Simulation summary

r²SCAN predicts that rhombohedral In₅GaAlP₇ (R3m) ((0001) in-plane biaxial strain of +1.2%) has a harmonic mean of the directional hole effective masses of 0.218 m_0, a strain-induced change in total energy of 3.365 meV per atom and a ⟨σ_∥⟩ (tension positive) of 1.828 GPa.